First-principles data

Compound & Symmetry & Case & Method & Remark & Defect formation energy [eV] \\
\hline
Sr$_{2}$CaLaIr & P4/mmm, tetragonal & neutral vacant Ir site, 30-atom supercell, referenced to the pure elements & vdW-DF & doubtful: it includes the strain energy of another functional's geometry & 1.49 \\
TiV$_{2}$Si$_{6}$ & C222, orthorhombic & neutral vacant vanadium site, 36-atom supercell, referenced to the pure elements & WC & doubtful: it includes the strain energy of another functional's geometry & 3.61 \\